First-principles data

Crystal  Symmetry  System  Theory  Result
Ba2PTaS6  R-3  -  PBE  hole mass (harmonic mean over directions) 0.183 m_e
gallium monosulfide  R3̄m  -1.2% biaxial strain in the (0001) plane  SevenNet-0+D3(BJ) (machine-learned potential)  lowest optical phonon at the zone centre (negative if imaginary) 53.52 cm⁻¹